AgSbTe2 in P-3m1, neutral Ag antisite on the Sb site (site 1 of 2), 36-atom supercell; HSE06; D(E) averaged from about 0.4 eV below to about 0.4 eV above E_F: 0.349 states/eV per atom
Ac2PH2Br in P-3m1, neutral P monovacancy, 24-atom host supercell, chemical potentials taken from the elemental phases; optB88-vdW (remark: doubtful: it includes the strain energy of another functional's geometry); defect formation enthalpy ΔH_f: 4.33 eV
Ca2Pt2Sn in Immm, (100)-oriented surface, 6.7 Å thick layer; N12 (remark: doubtful: it includes the strain energy of another functional's geometry); E_surf: 0.97 J m-2
ScSeS in P-1, (010)-oriented surface, 9.6 Å thick layer; PBEsol; E_surf: 0.34 J m-2
HfTiO4 in P-42_1m, Cl substitutional on O (next to 2 Hf and 1 Ti), substituted fraction x = 1/16; PBEsol; total magnetic moment per cell: 1 μ_B; maximum spin magnetic moment on a single atom: 0.237 μ_B
ZrTiGe in I4/mmm, (001)-oriented surface, 7.4 Å thick layer; optB88-vdW; work function: 2.90 eV
LuTaO4 in P2/c; HSE06 (remark: doubtful: this method may have relaxed the cell to another structure than the given one); calculated largest gap near E_F: 6.070 eV; calculated E_LUMO − E_HOMO: 6.070 eV
Ta4C2SiGe in P-6m2; r²SCAN+SOC; D(E) averaged from about 0.4 eV below to about 0.4 eV above E_F: 0.310 states/eV per atom
Cd4S3Se in C2/m, (010)-oriented surface, 3.9 Å thick layer; r²SCAN; ionization energy: 5.59 eV
SnSi9 in I-4, neutral Sn vacancy, 40-atom cell; LDA (remark: doubtful: the moment doesn't fit the electron count, so bands are partly filled on this k-mesh); total magnetic moment per cell: 0.759 μ_B; maximum spin magnetic moment on a single atom: 0.044 μ_B
W2V2S7Se in P3m1, neutral vanadium antisite on the W site (site 2 of 2), 36-atom supercell; PBEsol+DMFT; maximum dynamically screened moment of a d shell in the paramagnetic state: 0.492 μ_B; maximum instantaneous local moment of a d shell: 1.830 μ_B
rock-salt ZrN in Fm-3m, Ca substitutional on Zr, substituted fraction x = 1/27; r²SCAN (remark: doubtful); substitutional energy: 0.84 eV
ZrNb2N in P4/nmm, (100) surface, 8.2 Å film; PET-MAD-S 1.6 (machine-learned potential); E_surf: 2.58 J m-2
Ti2MoCu in P4/mmm, (110)-oriented surface, 6.7 Å thick layer; HSE06 (remark: doubtful: it includes the strain energy of another functional's geometry); E_surf: 2.23 J m-2
MgZn3SeTe3 in Pmm2, neutral Mg interstitial, 32-atom cell, from the pure elements; LDA (remark: doubtful: it includes the strain energy of another functional's geometry); defect formation enthalpy ΔH_f: 0.79 eV
La2W2O9 in P-1, As substituting for W (5-fold site), 1 in 4; r²SCAN+rVV10; calculated E_LUMO − E_HOMO: 1.298 eV
CsCrTe2 in R3m, neutral Te antisite on the Cr site, 28-atom supercell; r²SCAN+rVV10; total magnetic moment per cell: 19 μ_B; maximum spin magnetic moment on a single atom: 3.405 μ_B
MgNb2Ir2 in P4/mbm; r²SCAN; D(E) averaged from about 0.2 eV below to about 0.2 eV above E_F: 0.623 states/eV per atom
NbPtS3Se in Pm; rVV10; bulk modulus K: 50 GPa
MgYRh in P-62m, (10-10)-oriented surface, 6.3 Å thick layer; PBEsol; work function: 3.30 eV
La2Ir4GaSi3 in C222, Ca substitutional on La, substituted fraction x = 1/6; PBEsol; D(E) averaged from about 0.4 eV below to about 0.4 eV above E_F: 0.521 states/eV per atom
ScAgZrSe4 in Imma; HSE06; calculated largest gap near E_F: 1.037 eV; calculated E_LUMO − E_HOMO: 1.037 eV
Cu2InAlS2Se2 in C2, neutral Al monovacancy, 32-atom supercell; r²SCAN (remark: doubtful: the moment doesn't fit the electron count, so bands are partly filled on this k-mesh); total magnetic moment per cell: 0.827 μ_B; maximum spin magnetic moment on a single atom: 0.074 μ_B
RuCoAl2 in Pmm2, neutral Ru antisite on the Co site (next to 8 Al, 4 Co and 2 Ru), 24-atom supercell; r²SCAN; D(E) averaged from about 0.4 eV below to about 0.4 eV above E_F: 0.551 states/eV per atom
Cs5AuBr4 in I4/mmm, (100) surface, 10.2 Å film; r²SCAN; calculated bandgap: 3.17 eV
MgCN2 in I-42d, (110)-oriented surface, 15.8 Å thick layer; CHGNet 0.3.0 (machine-learned potential) (remark: doubtful: the cells may differ in a second way, such as a distortion that only some of them made, so their differences needn't come from the stated change); E_surf: 0.25 J m-2
MgZnSi2O6 in C2/c; rigid-ion Morse (force field); cell volume per atom: 11.1 Å³/atom
Au10Zn2Bi in P-1, neutral Au vacancy (14-fold site), 26-atom cell; r²SCAN; D(E) averaged from about 0.4 eV below to about 0.4 eV above E_F: 0.316 states/eV per atom
InPbClI2, sheet; PBEsol; CBM depth below vacuum: 3.47 eV
MgW4Ir5 in P4/mmm; vdW-DF2 (remark: doubtful: it includes the strain energy of another functional's geometry); ΔH_f: -0.22 eV/atom
Cu2InSeS2 in Cc; r²SCAN; lattice parameter a: 6.779 angstrom; lattice constant b: 11.66 angstrom; lattice parameter c: 6.739 angstrom
Ti2TaCo3 in Imma; MGGAC; D(E) averaged from about 0.4 eV below to about 0.4 eV above E_F: 0.732 states/eV per atom